DFT results

At the r²SCAN+SOC level, a L21 ScCu₂Ga(110) slab (10.8 Å thick film) shows a surface energy of 1.5 J/m2.

At the DFT-PBEsol level, B₄P₂AsSb in Cm shows a hole mass (harmonic mean over directions) of 0.270 m_e, a shear modulus (Hill average) of 128.1 GPa, a Young's modulus (Hill average) of 296.0 GPa, a Poisson's ratio (Hill average) of 0.156 and a Vickers hardness (empirical estimate) of 19.34 GPa.

At the TPSS level, a FrKI₂(112̄0) slab in R3̄m (13.0 Å thick film) shows an electron affinity of 1.6 eV.

According to vdW-DF2, a WCoNi₂(100) slab in I4/mmm (3.5 Å thick film) has a work function of 4.5 eV.

According to vdW-DF2, an AgCuNiSn(010) slab in P2₁/m (6.5 Å thick film) has a calculated band gap of 0.0 eV.

According to AM05, a neutral K vacancy (next to 4 F and 2 H) in K3H2F in I4/mmm (30-atom cell, from the pure elements) (remark: doubtful: it includes the strain energy of another functional's geometry) has a formation energy of 3.1 eV.

At the DFT-PBEsol level, a (010) film of VNi₂Ge (≈8-Å-thick layer, indices in the ordered crystal's lattice basis) shows a lattice constant a of 5.031 Å, a lattice constant b of 5.191 Å, a mean distance to the nearest neighbour of 2.378 Å and a height between the outermost atoms of 6.114 Å.

According to DFT-HSE06, a Vac_Sr⁰ center (site 3 of 4) in Sr₆IrRh in Amm2 (24 atoms per supercell, pure elements as reference) (remark: doubtful: it includes the strain energy of another functional's geometry) has a formation energy of 1.2 eV.

At the DFT-HSE06 level, a Sb_Ge center (site 1 of 2) in Zn₃Ga₂Ge₃N₈ in P4̄ (doped with 16.7% antimony) shows a calculated widest gap near the Fermi level of 2.058 eV and a calculated gap between filled and empty levels of 0.000 eV.

At the DFT-r2SCAN level, bismuth at the iridium position in IrGe4 in P3121 (1 in 6) shows a density of states within about 0.4 eV of the Fermi level of 0.277 states/eV per atom.

According to HSE06+D3(BJ), a sheet of Nb3WSe8 in Cm (1 layer) (remark: doubtful: it includes the strain energy of another functional's geometry) has a formation energy of -0.7 eV/atom.

According to DFT-PBEsol, Rb₂MgCrH₆ in P3̄m1 has a bulk modulus of 20 GPa.